| crystal | space group | theory | remark | result |
|---|---|---|---|---|
| Sr19Al9N9 | C2/m | r2SCAN+rVV10 | the magnetic order is undecided | highest magnetic moment on any atom 0.16 Bohr magnetons; spontaneous magnetization 0.01 T; absolute spin polarisation at the Fermi level 30 %; ferromagnetic stabilization energy relative to the lowest competing magnetic order 0.0 meV per magnetic atom |
| NiSb15Si16Te48 | R3 | r2SCAN+rVV10 | the magnetic order is undecided | highest magnetic moment on any atom 1.28 Bohr magnetons; spontaneous magnetization 0.01 T; absolute spin polarisation at the Fermi level 4 %; ferromagnetic stabilization energy relative to the lowest competing magnetic order -1 meV per magnetic atom |
| CoSb3C8N8H20F24 | P1 | r2SCAN+rVV10 | the magnetic order is undecided | highest magnetic moment on any atom 1.40 Bohr magnetons; spontaneous magnetization 0.04 T; ferromagnetic stabilization energy relative to the lowest competing magnetic order 0.0 meV per magnetic atom |
| Ca3Ni4Mn(SO4)8 | C2/m | r2SCAN+U | the magnetic order is undecided | highest magnetic moment on any atom 4.35 Bohr magnetons; spontaneous magnetization 0.02 T; ferromagnetic stabilization energy relative to the lowest competing magnetic order -3 meV per magnetic atom |
| La2N | R-3m | r2SCAN+rVV10 | - | highest magnetic moment on any atom 0.09 Bohr magnetons; spontaneous magnetization 0.11 T; absolute spin polarisation at the Fermi level 26 % |
| YBi3Ru4O14 | R-3m | DFT (r2SCAN) | the magnetic order is undecided | highest magnetic moment on any atom 1.07 Bohr magnetons; spontaneous magnetization 0.01 T; absolute spin polarisation at the Fermi level 19 % |
| Co4Ga3Ge | R3 | DFT (r2SCAN) | - | highest magnetic moment on any atom 0.98 Bohr magnetons; spontaneous magnetization 0.38 T; absolute spin polarisation at the Fermi level 72 %; ferromagnetic stabilization energy relative to the lowest competing magnetic order 21 meV per magnetic atom |
| Sr3Ag4Ga4 | Immm | DFT (r2SCAN) | - | highest magnetic moment on any atom 0.06 Bohr magnetons; spontaneous magnetization 0.00 T; absolute spin polarisation at the Fermi level 0.00 %; ferromagnetic stabilization energy relative to the lowest competing magnetic order -6 meV per magnetic atom |